Al on the Ta site at the (10-12) twin boundary in WC-type TaN, A = 0.69 nm² per solute
functional: RPBE
remark: not checked against measurements
minimum segregation energy over all sites, relative to a substitutional site in bulk TaN (negative if bound): -1.07 eV